AlLiNaSb [F-43m, no. 216] by HSE => volume per atom 22.0 Å³/atom
Au2CuCs3Sb2 [C2/m, no. 12] by r²SCAN => volume per atom 36.6 Å³/atom
Rb4BeP2 [R-3m] by r2SCAN+rVV10 => volume per atom 35.4 Å³/atom
La2Cu6Zn11 [R-3m] by r²SCAN => D_calc 7.79 g/cm^3, atomisation energy per atom 2.72 eV atom⁻¹, total DOS at the Fermi energy 0.42 per eV per atom
SnLiF3 [Cmc21, no. 36] by HSE06+D3 => magnetic moment per atom 0.00 μB per atom
Ge2MoO6 [P42/mnm, no. 136] by r2SCAN+U => theoretical band-gap energy 1.49 eV
Au2Er [I4/mmm, no. 139] by GGA-PBE (remark: 4f moments left out) => magnetic moment per atom 0.00 μB per atom
BaLiSb [I41md, no. 109] by HSEsol => magnetic moment per atom 0.00 μB per atom